First-principles data

| formula | system | method | remark | Fermi contact term for ⁶⁹Ga [MHz] | Ga-69 dipolar hyperfine constant A<sub>dip</sub> (A∥ = A<sub>iso</sub> + 2A_dip) [MHz] |
|---|---|---|---|---|---|
| wurtzite GaN | vacancy-Zn pair (V<sub>Ga</sub>–Zn<sub>Ga</sub>), charge -1, spin 3/2, about C1 symmetry, nucleus: Ga with 4 N at 1.90 to 1.97 Å, 1.9 Å from the atom with the most spin | r2SCAN on HSE06 geometries | the isotropic part lacks core polarization; in a test radical the isotropic part was over 25% off the all-electron value | -37.0 | 0.54 |